Simulation summary

Formula, Case, Theory, Remark, Result
the reaction W(CH3NCH2)(N(CH3)2)* → W(N(CH3)2)* + CH3NCH2* on Si-terminated tetragonal WSi2(112), -, harmonic transition-state theory on optB88-vdW//rev-vdW-DF2, the same calculation in rev-vdW-DF2 missed its lab check on barriers; the surface itself rearranges; a much lower path may exist; an earlier saddle may be higher, "log10 k_b (s⁻¹ per site, unit coverages) at 300 °C 6.7"
amorphous InGaZnO4, "O atom (neighbours Ga at 1.93 Å (which has 5 O), In at 2.22 Å (5 O), In at 2.27 Å (4 O), In at 2.34 Å (6 O); 2.65 Å from the defect) at an O vacancy (charge +1; the missing O was bonded to 1 In and 3 Zn; nearest metals Zn at 2.0 Å, In at 2.1 Å, Zn at 2.2 Å, Zn at 2.5 Å and Zn at 3.4 Å)", r2SCAN, not checked against measurements; a learned potential made the glass; it may ionize in a larger cell; this form is never the stable one in HSE06, isotropic hyperfine interaction constant of the ¹⁷O nucleus -87.0 MHz; smallest-magnitude ¹⁷O A-tensor principal component -77.0 MHz; ¹⁷O hyperfine principal value (intermediate in magnitude) -77.0 MHz; ¹⁷O hyperfine tensor eigenvalue of greatest magnitude -105 MHz
polar orthorhombic (Pca21) ZrO2 with Tb on 6.25% of the cation sites and compensating vacancies on 1.56% of the O sites, "stress-free, one quasi-random Zr30Tb2O63 cell", HSE06, not checked against measurements, average high-frequency dielectric constant ε_∞ 4.61
Si-terminated bare CoSi₂(111) surface (outermost trilayer Si-Co-Si), "surface Si atom (bonded to 3 Co and 3 Si, and to O of the adsorbate; 0.1 Å below the adsorbate-free surface's top heavy atom) beside intact adsorbed Mo(CO)6, coverage 0.91 per nm²", r2SCAN+rVV10, "at best metastable, as a reacted form is lower", shortest Si-Co bond distance 2.21 Å; longest Si-Co bond distance 2.32 Å; d_min(Si–Si) 2.50 Å; maximum bond distance r_max(Si–Si) 2.60 Å; Si–O bond length to the adsorbate 1.80 Å